Calculated properties

Sn₂CuNiCo in P3m1 / LDA / mean density of states in a window of roughly ±0.2 eV centred on E_F 0.566 states/eV per atom
BaInBO3F2 in P63/m / HSE06 (remark: doubtful: it includes the strain energy of another functional's geometry) / formation energy -2.77 eV atom⁻¹
AgLi₂NaI₄ in I4̄2m, -4.5% [110] uniaxial strain / HSE06 / computed direct band gap 4.110 eV
CdHgSe2 in R3m / LDA / cell volume per atom 27.7 Å^3/atom
YAl₃ in Pm3̄m, at the lattice parameters of Mg₃Y / HSE12 (remark: doubtful) / mean Fermi velocity ⟨v_F⟩ 4.931 10⁵ m/s
ordered SnSe₀.₂₅Te₀.₇₅ in R3̄m / LC-ωPBE / computed bandgap energy 3.35 eV
Mo₃NbTa₂ in P4/mmm / r²SCAN / phonon-limited in-plane resistivity ρ_ab at 300 K 4.668 μΩ-cm / phonon resistivity ρ_ph parallel to c at T = 300 K 5.799 μΩ-cm / electron-phonon coupling strength λ 0.274 / electron mean free path at 300 K 15.10 nm
InCu₄Sc in F4̄3m, +0.8% [001] uniaxial strain / r²SCAN / mean density of states in a window of roughly ±0.2 eV centred on E_F 0.098 states/eV per atom / E_strained − E_unstrained 0.417 meV atom⁻¹ / tension-positive uniaxial stress 1.168 GPa
CuGdO₂ in P6₃/mmc, at 3 GPa / r²SCAN (remark: without LO-TO splitting) / highest Γ-point phonon frequency 746 cm⁻¹
CaLi₂I₄ in C2/m / rev-vdW-DF2 / directionally averaged hole effective mass (harmonic mean) 0.773 mₑ
SnInAg₂ in Amm2 / r²SCAN / Voigt-Reuss-Hill Poisson ratio ν_VRH 0.390 / polycrystalline longitudinal sound velocity 3.158 km s⁻¹ / speed of sound (shear waves, polycrystal) 1.342 km s⁻¹ / Debye characteristic temperature from elastic data 162.1 K
Cd3STe2 in C2, on the lattice of Hg3STe2 / OFR2 / mean density of states in a window of roughly ±0.2 eV centred on E_F 0.041 states/eV per atom
ordered Si₀.₅Ge₀.₅O₂ in P1 / MGGAC / computed direct band gap 5.760 eV
Zn₃BeSeTeS₂ in Pmm2 / r²SCAN / formation energy -0.82 eV atom⁻¹
CuNi₄Sc in F4̄3m, at 4 GPa / mBEEF / cell volume per atom 12.0 Å^3/atom
strontium orthogermanate in I4/mmm / HSE06 / computed bandgap energy 4.61 eV